Relaxed structures from a DFT study of a free-standing (0001) film of 4 cation layers cut from hexagonal (P-3m1) La2O3; indexed on a 3.9 × 3.9 × 6.1 Å cell, 2×2 cell, with 3 × (O replaced by NH) on each face per 53 Å² cell

They can include metastable forms, forms that only their symmetry keeps from distorting, and reference structures, such as a clean host or a free molecule. Many lattices were held, and may come from another functional. Learned potentials proposed many of the starting structures, and made any amorphous part.

A film (6 H, 16 La, 6 N and 18 O atoms), relaxed in r2SCAN+rVV10:
46
Lattice="7.8549 0 0 3.9274 6.8025 0 0 0 27.1" pbc="T T F"
H 5.899 1.185 7.015
H 3.979 4.508 7.017
H 7.816 4.504 7.018
N 5.897 1.166 8.044
N 3.963 4.515 8.045
N 7.829 4.514 8.047
O 1.969 1.13 8.644
La 9.824 5.666 8.933
La 3.97 2.285 9
La 7.823 2.284 9
La 5.896 5.622 9.001
O 5.896 3.397 10.38
O 9.826 3.592 10.546
O 8.031 6.704 10.543
O 11.619 6.703 10.543
La 1.97 1.132 11.908
La 5.897 1.076 12.03
La 3.885 4.56 12.029
La 7.909 4.56 12.029
O 3.928 2.261 12.593
O 7.867 2.261 12.591
O 5.898 5.673 12.589
O 9.825 5.666 12.816
O 1.97 1.131 14.283
O 5.897 1.124 14.511
O 3.927 4.536 14.507
O 7.866 4.535 14.505
La 3.886 2.237 15.071
La 7.91 2.237 15.07
La 5.898 5.721 15.07
La 9.824 5.664 15.191
O 0.176 0.093 16.557
O 3.764 0.091 16.556
O 1.968 3.207 16.553
O 5.898 3.401 16.718
La 5.897 1.176 18.098
La 3.971 4.515 18.1
La 7.824 4.514 18.1
La 1.969 1.132 18.166
O 9.825 5.668 18.457
N 3.964 2.284 19.051
N 7.831 2.284 19.054
N 5.898 5.634 19.056
H 3.975 2.291 20.08
H 7.815 2.289 20.082
H 5.895 5.611 20.085

A film (6 H, 16 La, 6 N and 18 O atoms), relaxed in r2SCAN+rVV10:
46
Lattice="7.8549 0 0 3.9274 6.8025 0 0 0 27.1" pbc="T T F"
H 3.865 4.513 7.004
H 7.906 4.513 7.002
H 1.96 1.204 7.075
N 3.905 4.521 8.033
N 7.864 4.521 8.03
N 1.958 1.174 8.105
O 5.884 1.151 8.54
La 5.885 5.657 8.931
La 3.917 2.305 8.998
La 7.854 2.305 8.998
La 9.812 5.658 8.969
O 9.812 3.454 10.423
O 5.888 3.571 10.493
O 4.01 6.69 10.543
O 7.765 6.687 10.543
La 1.958 1.087 11.975
La 5.887 1.108 11.973
La 3.944 4.558 12.025
La 7.829 4.557 12.024
O 3.941 2.257 12.588
O 7.833 2.257 12.59
O 5.887 5.656 12.75
O 9.815 5.675 12.685
O 1.96 1.138 14.35
O 5.887 1.119 14.416
O 3.906 4.537 14.511
O 7.869 4.537 14.511
La 3.902 2.237 15.075
La 7.873 2.236 15.076
La 5.888 5.707 15.126
La 9.815 5.687 15.128
O 0.083 0.105 16.557
O 3.837 0.106 16.558
O 1.962 3.221 16.607
O 5.889 3.343 16.678
La 5.887 1.136 18.131
La 3.928 4.489 18.102
La 7.845 4.488 18.103
La 1.96 1.136 18.17
O 9.815 5.643 18.558
N 5.888 5.62 18.997
N 3.94 2.273 19.069
N 7.835 2.272 19.07
H 5.884 5.591 20.027
H 3.983 2.282 20.097
H 7.794 2.279 20.098

A film (6 H, 16 La, 6 N and 18 O atoms), relaxed in r2SCAN+rVV10:
46
Lattice="7.8549 0 0 3.9274 6.8025 0 0 0 27.2" pbc="T T F"
H 3.218 4.398 7.05
H 7.864 4.571 7.001
H 4.778 4.229 7.157
N 3.967 4.451 7.748
N 7.835 4.559 8.029
O 5.912 1.223 8.452
O 1.932 1.224 8.564
La 7.827 2.371 9.063
La 5.972 5.76 9.104
La 9.752 5.764 9.083
La 3.947 2.183 9.186
N 7.899 6.672 10.441
O 5.871 3.568 10.461
O 9.832 3.616 10.527
O 3.878 6.649 10.607
La 1.949 1.122 12.045
La 5.892 1.093 12.112
La 3.91 4.58 12.106
La 7.869 4.599 12.114
O 3.929 2.27 12.655
O 7.841 2.283 12.656
O 5.884 5.689 12.783
O 9.821 5.69 12.872
O 1.955 1.164 14.407
O 5.889 1.145 14.56
O 3.914 4.552 14.612
O 7.863 4.561 14.633
La 3.887 2.258 15.169
La 7.886 2.262 15.171
La 5.884 5.739 15.195
La 9.822 5.695 15.267
O 0.127 0.129 16.648
O 3.787 0.141 16.659
O 1.967 3.225 16.678
O 5.88 3.378 16.802
La 5.882 1.18 18.217
La 3.944 4.515 18.199
La 7.826 4.518 18.19
La 1.961 1.154 18.268
O 9.812 5.674 18.588
N 5.888 5.642 19.12
N 3.945 2.301 19.171
N 7.827 2.304 19.159
H 5.887 5.609 20.149
H 3.968 2.308 20.199
H 7.804 2.309 20.188
